Computed values

crystal  symmetry  theory  theoretical VBM–CBM gap [eV]
GaYBN3  Cmcm  HSE06@PBE  1.77